Calculated properties

With rev-vdW-DF2//r2SCAN+rVV10, we obtain for a neutral O atom on As's site in c(4×4)β reconstruction of clean GaAs(001) (in-plane supercell area 1.28 nm²) (remark: r2SCAN+rVV10 missed its lab check; includes a rearrangement of the surface; the dopant has lost some of that site's bonds) a segregation energy from the eighth atomic layer to the top atomic layer (negative if favourable) of 0.32 eV, a segregation energy from the eighth atomic layer to the second atomic layer (a fourfold site next to two anions) (negative if favourable) of -0.42 eV, a segregation energy from the eighth atomic layer to the second atomic layer (a threefold site next to one anion) (negative if favourable) of -0.81 eV and a segregation energy from the eighth atomic layer to the sixth atomic layer (negative if favourable) of -0.07 eV.

With rev-vdW-DF2//r2SCAN+rVV10, we obtain for a neutral N atom on Ge's site in hydrogen-passivated germanium (111) surface (in-plane supercell area 1.25 nm²) (remark: r2SCAN+rVV10 missed its lab check) a segregation energy from the eighth atomic layer to the top atomic layer (negative if favourable) of -1.27 eV, a segregation energy from the eighth atomic layer to the second atomic layer (negative if favourable) of -0.50 eV, a segregation energy from the eighth atomic layer to the third atomic layer (negative if favourable) of -0.26 eV, a segregation energy from the eighth atomic layer to the fourth atomic layer (negative if favourable) of -0.03 eV and a segregation energy from the eighth atomic layer to the top atomic layer, with that site's H gone to the gas as ½ H2 (negative if favourable) of -0.77 eV.